First-principles data

[transition-state theory on HSE06-D3(BJ)//r2SCAN+rVV10 with a CCSD(T) cluster correction] Si(100)-(2×1) surface with every surface dimer terminated by one F per atom, etch step (*Si)2(*SiF)Si• + HBr(g) → (*Si)2(*SiF)SiBr + H(g) (the dangling bond taking Br from HBr), cell area 1.18 nm² (remark: this method missed its lab check on barriers; semilocal DFT tends to lower or remove radicals' barriers): log10 of the gas-surface reaction rate per open site in s⁻¹ at 1 Torr and 25 °C, gas phase as the initial state = -3.9, log10 of the gas-surface reaction rate per open site in s⁻¹ at 1 Torr and 250 °C, gas phase as the initial state = -0.5, log10 of the gas-surface reaction rate per open site in s⁻¹ at 1 Torr and 600 °C, gas phase as the initial state = 1.6, log10 of the first-order rate constant in s⁻¹ for reaction of the adsorbed reactant at 25 °C = 1.3, log10 of the first-order rate constant in s⁻¹ for reaction of the adsorbed reactant at 250 °C = 6.5, log10 of the first-order rate constant in s⁻¹ for reaction of the adsorbed reactant at 600 °C = 9.3
[transition-state theory on r2SCAN+rVV10] hydroxylated α-cristobalite SiO₂(101) with 4.9 single silanols per nm², reaction O-SiH(NMe2)2* + H2O → O-SiH(NMe2)(OH)* + HNMe2 (co-reactant's ligand exchange; following O-H* + SiH(NMe2)3 → O-SiH(NMe2)2* + HNMe2; the grafted Si is bonded to one O of the surface), surface supercell of 1.63 nm² (remark: this method missed its lab check on barriers; a higher saddle may lie on the way): common logarithm of the barrier-crossing frequency per free site, in s⁻¹, from the gas at 1 Torr and 100 °C = -0.1, common logarithm of the barrier-crossing frequency per free site, in s⁻¹, from the gas at 1 Torr and 200 °C = 0.1, common logarithm of the barrier-crossing frequency per free site, in s⁻¹, from the gas at 1 Torr and 300 °C = 0.3, common logarithm of the barrier-crossing frequency per free site, in s⁻¹, from the gas at 1 Torr and 400 °C = 0.4, log₁₀ of the first-order rate constant for reaction from the adsorbed state, in s⁻¹, at 100 °C = 1.4, log₁₀ of the first-order rate constant for reaction from the adsorbed state, in s⁻¹, at 200 °C = 3.6
[transition-state theory on ωB97M-V//r2SCAN+rVV10 with a CCSD(T) cluster correction] Si(001)-2x1:Cl containing one Ge atom in the subsurface position right below the reaction site, reaction GeH4(g) + Cl* → H* + GeH3Cl(g) (exchange with a surface group; the two bonds swap partners) at a surface Si atom, surface supercell of 2.36 nm² (remark: not checked against measurements): common logarithm of the barrier-crossing frequency per free site, in s⁻¹, from the gas at 1 Torr and 400 °C = -9.9, common logarithm of the barrier-crossing frequency per free site, in s⁻¹, from the gas at 1 Torr and 600 °C = -6.8, common logarithm of the barrier-crossing frequency per free site, in s⁻¹, from the gas at 1 Torr and 800 °C = -4.9, common logarithm of the barrier-crossing frequency per free site, in s⁻¹, from the gas at 1 Torr and 1000 °C = -3.6